Computed values

Formula & Symmetry & System & Method & Remark & Result \\
\hline
gas-phase dissociation TiCl3(OMe) → TiCl2(OMe) + Cl & - & - & r2SCAN-D4//ωB97X-D3(BJ) & not checked against measurements & D_0 4.29 eV \\
amorphous In-Ga oxide (In:Ga = 1:1) & - & In atom (bonded to 5 O; 3.90 Å from the defect) at an O vacancy holding one H (charge +1; as H on metal; the missing O was bonded to 1 In and 3 Ga; nearest metals Ga at 1.8 Å, In at 2.0 Å, Ga at 2.5 Å, Ga at 2.7 Å and Ga at 3.0 Å) & r2SCAN & such values missed their lab check, which had only other elements; a learned potential made the glass & ¹¹⁵In quadrupolar coupling constant C_Q 177 MHz; EFG tensor asymmetry 0.80 \\
polar orthorhombic (Pca21) Hf$_{0.25}$Zr$_{0.75}$O$_{2}$ with Sr on 3.12% of the cation sites and compensating vacancies on 1.56% of the O sites & - & unstressed, disorder represented by a single Zr$_{24}$Hf$_{7}$SrO$_{63}$ quasirandom cell & r2SCAN+rVV10 & not checked against measurements & ε$_{∞}$ (mean) 4.92 \\
LaSi2 & I41/amd & La-Si divacancy & PBEsol & the same calculation in r2SCAN missed its lab check on diffusion in compounds & effective defect formation energy in the stoichiometric compound at 300 °C 1.94 eV \\
reaction HI* + O* → OH* + I* on Rh(111) & - & - & harmonic transition-state theory on RPBE//rev-vdW-DF2 & a lower minimum lies just before the saddle & log10(k$_{f}$/s⁻¹) at 200 °C, per site at unit coverages 11.1; log10(k$_{f}$/s⁻¹) at 300 °C, per site at unit coverages 11.3; log10(k$_{f}$/s⁻¹) at 400 °C, per site at unit coverages 11.4 \\
GaF$_{3}$(01$\bar{1}$2) at its fivefold site & - & top Ga atom (originally bonded to 5 F) carrying 1 I (the surface has 1 F fewer), 2.01 nm² supercell & r2SCAN+rVV10 & a state may be metastable & Bader charge q of the gallium atom 2.10 e; outward displacement of the Ga atom 0.17 Å; length of the shortest bond between Ga and a surface atom 1.88 Å; residual coordination number of the Ga atom to the surface 5 \\
intermediate of the gas-phase ligand exchange CoCp2 + AlCl3 → CoCpCl + AlCpCl2 & - & doublet, with both the old and the new bonds & PBE0-D3(BJ)//ωB97X-D3(BJ) & not checked against measurements & enthalpy at 298 K with respect to the infinitely separated reactants -54.3 kJ/mol \\
dissociation of adsorbed AlCl$_{2}$ into adsorbed AlCl and Cl on Ir(111) & - & - & optB88-vdW//rev-vdW-DF2 & this method puts whole depositions too far uphill & reaction energy for separately adsorbed reactants and products 0.14 eV \\
hydrogen interstitial (H_i) in amorphous In-Ga oxide with In:Ga = 1:5 & - & independent structural model 3 with 180 atoms & HSE06 + transition-state theory with r2SCAN prefactors & a learned potential made the glass; the activation energy is too high, to judge by measurements & log D (base 10, D in cm²/s) for the +1 charge state at 100 °C -22.5; log D (base 10, D in cm²/s) for the +1 charge state at 200 °C -17.9; log D (base 10, D in cm²/s) for the +1 charge state at 300 °C -14.8; log D (base 10, D in cm²/s) for the +1 charge state at 400 °C -12.7 \\
Rh(110) substrate with a pseudomorphic Ni coating & - & - & PBEsol & the same calculation in r2SCAN+rVV10 missed its lab check on wetting; two layers have merged into one denser, buckled layer & film growth energy per atom for monolayer 3, referenced to the relaxed bulk metal 0.02 eV \\
gas-phase dissociative ionization e⁻ + SnMe4 → SnMe3 + CH3⁺ + 2 e⁻ & - & - & CCSD(T)//ωB97X-D3(BJ) & not checked against measurements & thermodynamic threshold energy at 0 K 12.82 eV \\
orthorhombic Al$_{2}$Ti & Cmmm & Ti-site vacancy, a < b setting & PBEsol + dilute-defect thermodynamics & not checked against measurements & low-T effective defect formation energy, E$_{f}$^eff, for the on-stoichiometry crystal 1.39 eV \\